Calculated properties

| Formula | System | Theory | Remark | Result |
|---|---|---|---|---|
| oxidation of the Si–Ge bond in the SiGe cluster model SiF3-Ge(SiH3)3 by HO2⁻ in water | 3 further explicit waters, etchant at 1 mol/L, multistep oxidation | PBE0-D3(BJ)/SMD//B3LYP-D4 | this method missed its lab check; the change with temperature is unreliable; ωB97M-V's barriers for Ge and SiGe are far above those from measured etch rates | log10 of the Eyring rate per bond in s⁻¹ (80 °C, 1 mol/L of etchant) 8.0 |
| aqueous etching reaction in which HF acts with HCl to split the Si–N bond of Si(OH)F2-NHSiH3 (a model cluster for Si3N4) | 3 further explicit waters, etchant at 1 mol/L, its parts already together, associative path | LC-ωPBE-D3(BJ)/SMD//B3LYP-D4 | this method missed its lab check; the change with temperature is unreliable; ωB97M-V's Si-N barriers are far below those from measured etch rates | log10 of the Eyring rate per bond in s⁻¹ (80 °C, 1 mol/L of preassociated etchant) 4.6 |
| water attack that cleaves the Mo–N bond of the oxidized molybdenum nitride surface model MoO2(OH)-NHMoO2OH in an aqueous medium | 3 further explicit waters, in pure water, hydrolysis | r²SCAN-D4/SMD//B3LYP-D4 | this method missed its lab check; the change with temperature is unreliable; the metal has fewer neighbors than in many solids, so may react far more easily than its film; the metal may hold too few waters; ωB97M-V's barriers on metals are below measured ones; forms with a further bridge, which can be much lower, were left out | log10 of the Eyring rate per bond in s⁻¹ (80 °C, in pure water) 11.8; log10 of the Eyring rate per bond in s⁻¹ (160 °C, in pure water) 12.0 |
| oxidation of the Si-H bond in the SiGe cluster model SiH(GeH3)2-H by aqueous peracetic acid | 3 further explicit waters, etchant at 1 mol/L, one-step oxidation | PBE0-D3(BJ)/SMD//B3LYP-D4 | this method missed its lab check; another saddle is lower in this method | log10 of the Eyring rate per bond in s⁻¹ (25 °C, 1 mol/L of etchant) -8.4 |